First-principles data

| crystal | space group | case | functional | remark | result | measured |
|---|---|---|---|---|---|---|
| C1 Nb1 O1 W1 | Pmma, orthorhombic | - | PBEsol | - | D(E) averaged from about 0.2 eV below to about 0.2 eV above E_F 0.507 states/eV per atom | - |
| Ag1 Au1 In1 | F-43m, cubic | - | PBE | - | D(E) averaged from about 0.2 eV below to about 0.2 eV above E_F 0.390 states/eV per atom | - |
| Pt2NiGe2 | Amm2 | +0.5% uniaxial strain along [100] | r²SCAN | - | D(E) averaged from about 0.2 eV below to about 0.2 eV above E_F 0.413 states/eV per atom | - |
| As2 Pd2 Sr1 | I4/mmm, tetragonal | P = 2 GPa | PBE | - | D(E) averaged from about 0.2 eV below to about 0.2 eV above E_F 0.394 states/eV per atom | - |
| TaW6 | I4/mmm | -0.75% biaxial strain in the (001) plane | PBE | doubtful | D(E) averaged from about 0.2 eV below to about 0.2 eV above E_F 0.349 states/eV per atom | - |
| rock-salt scandium phosphide | Fm-3m, cubic | - | LDA | - | D(E) averaged from about 0.2 eV below to about 0.2 eV above E_F 0.133 states/eV per atom | - |
| tetragonal lanthanum dicarbide | I4/mmm, tetragonal | +1.6% strain along [001], no Poisson relaxation | WC | - | D(E) averaged from about 0.2 eV below to about 0.2 eV above E_F 0.336 states/eV per atom; ⟨v_F⟩ 7.441 10⁵ m/s; E(ε) − E(0) 4.893 meV per atom; uniaxial tensile stress (negative in compression) 5.701 GPa | - |
| Co5 Fe2 | I4/mmm, tetragonal | -1% equibiaxial strain in (001) | LDA | doubtful | D(E) averaged from about 0.2 eV below to about 0.2 eV above E_F 1.526 states/eV per atom; spin polarization around the Fermi energy -10.55 %; largest single-site spin moment (m_max) 1.278 μ_B; E(ε) − E(0) 2.716 meV per atom; mean in-plane stress (negative in compression) -4.609 GPa | - |
| LaZr3Si4 | Pm | -2.25% biaxial strain in the (001) plane, other dimensions held | r²SCAN | - | D(E) averaged from about 0.2 eV below to about 0.2 eV above E_F 0.404 states/eV per atom; E(ε) − E(0) 18.16 meV per atom; mean in-plane stress (negative in compression) -6.906 GPa | - |
| P1 Ru2 S1 | Pmm2, orthorhombic | - | revPBE | - | D(E) averaged from about 0.2 eV below to about 0.2 eV above E_F 0.576 states/eV per atom; ⟨v_F⟩ 3.294 10⁵ m/s | - |
| L12 LiAl3 | - | - | r2SCAN+D3(BJ)-ATM | - | D(E) averaged from about 0.2 eV below to about 0.2 eV above E_F 0.299 states/eV per atom; ⟨v_F⟩ 12.24 10⁵ m/s | - |
| siderite (iron carbonate) | R-3c, rhombohedral | - | LDA | - | D(E) averaged from about 0.2 eV below to about 0.2 eV above E_F 1.020 states/eV per atom; spin polarization around the Fermi energy -100 %; largest single-site spin moment (m_max) 3.566 μ_B | ordered moment = 5 μB (calcite type, for Fe, neutron diffraction) |
| Mn1 Pd2 Zn1 | Pmmm, orthorhombic | - | PBEsol | - | D(E) averaged from about 0.2 eV below to about 0.2 eV above E_F 0.312 states/eV per atom; ⟨v_F⟩ 6.298 10⁵ m/s; spin polarization around the Fermi energy -14.37 %; largest single-site spin moment (m_max) 3.911 μ_B | - |
| aluminum | Fm-3m, cubic | - | AM05 | - | D(E) averaged from about 0.2 eV below to about 0.2 eV above E_F 0.399 states/eV per atom; ⟨v_F⟩ 14.44 10⁵ m/s | - |
| C3 Si1 Sn4 | Pmm2, orthorhombic | P = 1 GPa | LDA | - | D(E) averaged from about 0.2 eV below to about 0.2 eV above E_F 0.351 states/eV per atom | - |
| Ga1 Mn2 N1 Ni1 | P4/mmm, tetragonal | +3.6% [001]/[100] shear strain | LDA | - | D(E) averaged from about 0.2 eV below to about 0.2 eV above E_F 0.582 states/eV per atom; spin polarization around the Fermi energy -6.13 %; largest single-site spin moment (m_max) 1.401 μ_B; E(ε) − E(0) 3.115 meV per atom; shear stress component 2.777 GPa | - |